compound	system	functional	remark	equilibrium charge state with E_F = E_VBM of Al0.25Ga0.75N [e]	lowest-energy charge state with the Fermi level at the Al0.25Ga0.75N CBM [e]
interfacial N dangling bond backed by two Ga and one Al, with F added, in SiO2 on the polar faces of Al0.25Ga0.75N	1.1 Å into the Al0.25Ga0.75N from interface 2, the N face, (000-1), of Al0.25Ga0.75N against SiO2	HISS	one site in one model; shallow levels aren't counted; a lower structure may be missing; the passivant doesn't stay bonded at the defect; the defect moves or rebonds away from this site	0.00	-2